Task: estimate the r²SCAN+rVV10 result for the reaction In-O-H* + Sn(NMe2)4 → In-O-Sn(NMe2)3* + HNMe2 (next cycle's ligand exchange; following O-H* + InMe3 → O-InMe2* + CH4 and then O-InMe2* + H2O → O-InMe(OH)* + CH4 and then O-InMe(OH)* + H2O → O-In(OH)2* + CH4; the grafted In is bonded to one O and one OH of the surface) on (101) surface of α-cristobalite SiO2 with 4.9 Q³ silanols per nm² (A_cell = 1.63 nm²) (remark: the starting surface has a lower form).
Answer: vibrational zero-point contribution to the energy barrier from the adsorbed state -0.11 eV, zero-point energy correction to the transition-state energy relative to the separated reactants -0.05 eV, zero-point energy correction to the adsorption energy before reaction 0.06 eV and zero-point contribution to the reaction energy, with reactants and products each at infinite separation 0.02 eV